Computed values

According to PBEsol, Br₄Cs₂InTl [P2/m, monoclinic] has a bulk modulus K of 17 GPa.
Experiment gives ScAlO3 (orthorhombic perovskite, Pnma) a bulk modulus of 232 GPa (298 K). At the PBEsol level, ScAlO3 [R3c] shows a bulk modulus K of 190 GPa.
At the MACE-MPA-0+D3(BJ) (machine-learned potential) level, Ga4Se5S [Cm] shows a bulk modulus K of 37 GPa.
At the PET-MAD-S 1.6 (machine-learned potential) level, As₃In₆PSb₂ [C2, monoclinic] shows a bulk modulus K of 52 GPa.
At the PBEsol level, MgHfAg4 [Cmmm] shows a bulk modulus K of 114 GPa.
At the PET-OMat-S (machine-learned potential) level, VPt2Ag [P4/mmm] shows a bulk modulus K of 168 GPa.
According to PET-OMat-S (machine-learned potential), NbTa₂W₃ [P3̄m1, trigonal] has a bulk modulus K of 235 GPa.
According to PET-OMAD-S (machine-learned potential), Al2BiSbO8 [Cmmm] has a bulk modulus K of 193 GPa.
According to MACE-MPA-0 (machine-learned potential), LaN₃Zr₂ [I4/mmm, tetragonal] has a bulk modulus K of 175 GPa.
According to PBEsol, Rh₅Ta [Cmmm, orthorhombic] has a bulk modulus K of 287 GPa.
At the PBEsol level, GePtZr [P2₁/m, monoclinic] shows a bulk modulus K of 138 GPa.
At the PET-OMat-S (machine-learned potential) level, ordered Cd₀.₇₅Mg₀.₂₅S₀.₅Se₀.₅ [P3m1, trigonal] shows a bulk modulus K of 49 GPa.
At the SevenNet-l3i5 (machine-learned potential) level, Sr2CaAlN3 [P4/mmm] shows a bulk modulus K of 65 GPa.
At the PET-MAD-S 1.6 (machine-learned potential) level, As₃Ca [C2/m, monoclinic] shows a bulk modulus K of 43 GPa.
According to r2SCAN, InAl4N5 [Imm2] has a bulk modulus K of 195 GPa.
At the PET-OMAD-S (machine-learned potential) level, ordered Zn₀.₂₅Hg₀.₇₅S₀.₂₅Se₀.₅Te₀.₂₅ [Pmm2, orthorhombic] shows a bulk modulus K of 50 GPa.
According to HSE06, CdSb₂ [P3̄m1, trigonal] has a bulk modulus K of 40 GPa.
According to PBEsol, Ru2CoAl3 [P4/mmm] has a bulk modulus K of 208 GPa.
At the SevenNet-l3i5 (machine-learned potential) level, KCaAs [P4/nmm] shows a bulk modulus K of 20 GPa.
At the PBEsol level, ZnBi2SnO6 [R3] shows a bulk modulus K of 101 GPa.
At the PBEsol level, Al3NPSb [P3m1] shows a bulk modulus K of 74 GPa.
At the PET-OMat-S (machine-learned potential) level, Al₆Hf₄NbW [C2/m, monoclinic] shows a bulk modulus K of 122 GPa.
At the PBEsol level, Al₂O₃S₃Si₂ [P1, triclinic] shows a bulk modulus K of 100 GPa.
According to PBEsol, AlHf₈Pb₃ [P422, tetragonal] has a bulk modulus K of 106 GPa.
According to PBEsol, BaCuGaSn₂ [I4mm, tetragonal] has a bulk modulus K of 58 GPa.
According to SevenNet-l3i5 (machine-learned potential), AgC₂Cs [P4/mmm, tetragonal] has a bulk modulus K of 28 GPa.
According to rVV10, Sn3S3Se2Te [P3m1] has a bulk modulus K of 33 GPa.
According to PET-OMat-S (machine-learned potential), AlLa₅ [Cmmm, orthorhombic] has a bulk modulus K of 29 GPa.
At the PBEsol level, BeCd3O4 [I-42m] shows a bulk modulus K of 127 GPa.
At the PBEsol level, PdPtSn [C2/m, monoclinic] shows a bulk modulus K of 164 GPa.
According to PET-OMat-S (machine-learned potential), Ca₃Na₃P₂Sb [P6̄2m, hexagonal] has a bulk modulus K of 38 GPa.
At the PET-OMat-S (machine-learned potential) level, HfAl5 [Cmmm] (remark: doubtful: the cell is unstable against strain in DFT) shows a bulk modulus K of 95 GPa.